Simulation summary

Ba<sub>3</sub>O(O<sub>2</sub>)<sub>2</sub> (I4/mmm) / r2SCAN meta-GGA / net moment 0.00 μB per atom
YZnAsO (R-3m) / r²SCAN+rVV10 / net moment 0.00 μB per atom
HfTi<sub>2</sub>Hg<sub>2</sub>C<sub>2</sub> (R-3m) / r2SCAN meta-GGA / net moment 0.00 μB per atom
Pt<sub>4</sub>Si<sub>7</sub> (P6<sub>3</sub>/mmc) / r2SCAN meta-GGA / net moment 0.00 μB per atom
ZrNbCAs (P-6m2) / r2SCAN meta-GGA / net moment 0.00 μB per atom
LiRe2Al (F-43m) / r2SCAN meta-GGA / net moment 0.00 μB per atom
PdCuAu3 (C2/m) / r2SCAN meta-GGA / net moment 0.00 μB per atom
Na2PbSn(SO4)3 (P213) / r2SCAN meta-GGA / net moment 0.00 μB per atom
Zr<sub>3</sub>Pt<sub>4</sub> (R-3) / r2SCAN meta-GGA / net moment 0.00 μB per atom
In<sub>3</sub>Se<sub>2</sub> (R-3m) / r²SCAN+rVV10 / net moment 0.00 μB per atom
YMnFeSi2 (I-4m2) / r2SCAN meta-GGA / net moment 0.00 μB per atom
CaPd<sub>3</sub>O<sub>4</sub> (Pm-3n) / r2SCAN meta-GGA / net moment 0.00 μB per atom
GeMo2Te4Cl2 (P-3m1) / rev-vdW-DF2 / net moment 0.00 μB per atom
NiPt<sub>2</sub>Be<sub>3</sub> (P-3m1) / r2SCAN meta-GGA / net moment 0.05 μB per atom
TaSi<sub>2</sub> (Fddd) / r2SCAN meta-GGA / net moment 0.00 μB per atom
CaZr<sub>2</sub>N<sub>3</sub> (I4/mmm) / DFT (PBEsol) / net moment 0.00 μB per atom
full-Heusler Co<sub>2</sub>FeSi / r2SCAN meta-GGA / net moment 1.50 μB per atom [experiment: saturation moment per atom = 1.5 μB (L2_1, 5 K, bulk, prepared at 1000 C)]
La<sub>4</sub>Ru<sub>11</sub>Rh<sub>4</sub>GeAs<sub>48</sub> (R-3) / r2SCAN meta-GGA / net moment 0.00 μB per atom
Ca2SnGeS4 (P31) / r2SCAN meta-GGA / net moment 0.00 μB per atom
Pd<sub>2</sub>Nb<sub>5</sub>W<sub>2</sub>N<sub>6</sub> (R3m) / r²SCAN+rVV10 / net moment 0.00 μB per atom
Cs2CaCl4 (Pbam) / r2SCAN meta-GGA / net moment 0.00 μB per atom
BSBr (Pca2<sub>1</sub>) / HSE06+D3 / net moment 0.00 μB per atom
TlTbS<sub>2</sub> (R-3m) / r²SCAN+rVV10 (remark: 4f moments left out) / net moment 0.00 μB per atom
Nb<sub>3</sub>Mo<sub>3</sub>Te<sub>8</sub> (R3) / r²SCAN+rVV10 / net moment 0.00 μB per atom